- Si(111), with one OH on each top Si atom, band of the symmetric Si-C stretch of CH3 bonded to Si (mixed with the symmetric Si-O stretch of O bonded to two Si; one mode per cell) at the reacting site after the step O-H* + SiMe3(NMe2) → O-SiMe3* + HNMe2, 1.2 nm² cell: PBEsol (remark: an idealized termination; the product may have lower forms) harmonic wavenumber 636 cm-1
- an In vacancy near the interface of Al2O3 on cation-terminated In0.5Ga0.5As(001), 6.4 Å into the In0.5Ga0.5As from interface 2, the lower cation-terminated (001) face of In0.5Ga0.5As against Al2O3, at a site bonded to 4 As, Fermi level at the VBM of In0.5Ga0.5As, against tetragonal In: r2SCAN (remark: one site in one model; the defect moves or rebonds away from this site; not checked against measurements) formation energy (charge +3) 3.24 eV, formation energy (charge +2) 3.62 eV, formation energy (charge +1) 3.13 eV, formation energy (charge 0) 3.56 eV
- Al(C₂H₅)Br₂* → Al(C₂H₅)Br* + Br* step on Al-terminated D0₂₃-ZrAl₃(110): RPBE//rev-vdW-DF2 (remark: this method puts whole depositions too far uphill) reaction energy (each species adsorbed separately) -0.22 eV
- cubic Y₂O₃, silicon–hydrogen complex (Si_Y–Hᵢ), charge +2, C1 symmetry, local vibrational mode: the 5th highest of 7: r2SCAN share of the mode's kinetic energy (on the defect's Si) 0.44, share of the mode's kinetic energy (on an O 1.69 Å from the defect's Si, the highest in share of 3 such) 0.20, share of the mode's kinetic energy (on an O 1.69 Å from the defect's Si, the 2nd highest in share of 3 such) 0.12, share of the mode's kinetic energy (on an O 1.69 Å from the defect's Si, the 3rd highest in share of 3 such) 0.10, share of the mode's kinetic energy (on an O 1.68 Å from the defect's Si) 0.07, angle of the motion from a ⟨111⟩ direction (for the defect's Si) 8 degrees
- a 4-atom Co cluster on bare rutile TiO2(110), lowest form found, unreacted with the surface: PBEsol (remark: the same calculation in r2SCAN+rVV10 missed its lab check; an atom lies within the surface; includes the cost of raising sunken adatoms to the surface; includes a change of depth between the clusters; depends on the slab's thickness) energy to detach one atom as an isolated adatom -0.18 eV
- gaseous AsHI, name: hydridoiodoarsenic: binary-encounter-Bethe (BEB) theory on G0W0 levels//ωB97X-D3(BJ) (remark: not checked against measurements) total electron-impact ionization cross section at 10 eV 0.253 Å², total electron-impact ionization cross section at 12 eV 1.35 Å², total electron-impact ionization cross section at 15 eV 3.43 Å², total electron-impact ionization cross section at 20 eV 6.07 Å², total electron-impact ionization cross section at 30 eV 9.04 Å², total electron-impact ionization cross section at 50 eV 10.5 Å²
- amorphous gallium zinc oxide with an atomic Ga:Zn ratio of 1:2, O atom (bonded to 1 Ga and 2 Zn; 3.18 Å from the defect) at interstitial H (charge -1; as H on metal; nearest metals Zn at 1.6 Å, Zn at 2.0 Å, Zn at 2.7 Å, Zn at 2.9 Å and Zn at 3.0 Å): r2SCAN (remark: not checked against measurements; a learned potential made the glass; usually not the lowest form at this charge; includes a lasting rearrangement of the glass; without the cell's charged background, about 0.2 eV higher per unit of positive charge; with the core hole its sign may differ) initial-state O 1s binding-energy shift (relative to its element's mean in the defect-free film) -0.04 eV, initial-state O 1s binding-energy shift (relative to the same atom without the defect) 0.16 eV
- (111) face of bare aluminum, ordered monolayer of the thiol C12H26S (R-SH → RS* + ½ H2, R = dodecyl), 4.15 molecules per nm², 2 per cell: rev-vdW-DF2 (remark: not checked against measurements) work function of the uncoated surface 4.23 eV